{"formula": "Ag2ZnAsSeS3", "sg": "Cm", "case": "Cm order with 50% unlike pairs", "xc": "r2SCAN meta-GGA", "ΔE vs. P1 order [meV atom⁻¹]": -25.22}
{"formula": "NaGaCl3Br", "sg": "Cm", "case": "Cm order with 44% unlike pairs", "xc": "DFT (PBEsol)", "ΔE vs. P1 order [meV atom⁻¹]": -1.015}
{"formula": "Cs2H2SSe", "sg": "P-1", "case": "P-1 order with 0% unlike pairs", "xc": "PET-OMAD-S (machine-learned potential)", "remark": "doubtful: a label or description may not fit the structure that was computed", "ΔE vs. P1 order [meV atom⁻¹]": -1.048}
{"formula": "CuTaVO6", "sg": "P-1", "case": "P-1 site ordering, fraction of unlike pairs = 67%", "xc": "HSE06 hybrid DFT", "remark": "not the ground state; doubtful: it includes the strain energy of another functional's geometry", "ΔE vs. P1 order [meV atom⁻¹]": -10.75}
{"formula": "Se3S", "sg": "C2", "case": "C2 site ordering, fraction of unlike pairs = 50%", "xc": "r2SCAN+D3(BJ)", "ΔE vs. P1 order [meV atom⁻¹]": -4.572}
{"formula": "Au2N4TeSe", "sg": "P-1", "case": "P-1 site ordering, fraction of unlike pairs = 100%", "xc": "DFT-LDA", "remark": "doubtful: it includes the strain energy of another functional's geometry", "ΔE vs. P1 order [meV atom⁻¹]": 1.647}
{"formula": "Y2CBrCl", "sg": "Cm", "case": "ordered variant in R3m", "xc": "HSE06+D3", "ΔE vs. P1 order [meV atom⁻¹]": 1.508}
{"formula": "Ba2SiGeTe6", "sg": "P-1", "case": "P-1 site ordering, fraction of unlike pairs = 100%", "xc": "DFT (PBEsol)", "ΔE vs. P1 order [meV atom⁻¹]": -1.090}